Computed values

When cadmium zinc sulfide (CdZnS2) (space group P3m1) (uniaxial strain ε = -0.75% along [1-100]) is calculated with WC, the hole effective mass (harmonic mean over directions) is 0.374 m₀.